Simulation summary

| crystal | space group | functional | result |
|---|---|---|---|
| SrSn2As2 | R-3m | r2SCAN with spin-orbit coupling | signed inversion gap at the r2SCAN level (positive if normal, negative if inverted) -0.10 eV |
| CaRuGe | P4/nmm, tetragonal | r2SCAN+rVV10 | density ρ 5.82 g/cm³; ΔE vs. competing phases -38 meV atom⁻¹; cohesion energy 4.91 eV/atom; DOS at the Fermi level 0.35 per eV per atom |
| La2PtO2 | I4/mmm | HSE06 | formation enthalpy -2.7 eV/atom |
| Zr2SeS2 | C2/m, monoclinic | r2SCAN | formation enthalpy -1.7 eV/atom |
| Ti2CuAl5 | P4/mmm, tetragonal | r2SCAN | ρ(300 K) 8 μΩ-cm |
| cubic perovskite lithium barium fluoride | - | r2SCAN | formation enthalpy -3.8 eV/atom |
| BiGaO3 | Pmc21, orthorhombic | a learned potential, harmonic, on a structure that the potential relaxed and DFT didn't | MLIP-predicted lowest ω_opt(Γ) (< 0 if imaginary) 31 cm⁻¹; ω_max(Γ) (MLIP, no LO-TO splitting) 719 cm⁻¹; minimum phonon frequency over cell-doubling q-points with a machine-learned interatomic potential (negative values denote imaginary frequencies) 18 cm⁻¹; imaginary soft-mode frequency from an ML potential (most negative value, 0 if none) 0 cm⁻¹; highest phonon wavenumber calculated with a machine-learning force field 755 cm⁻¹; first moment of the normalised phonon DOS from a machine-learned potential 326 cm⁻¹ |
| r-BS | R-3m | HSE06 | calculated direct band gap 4.37 eV |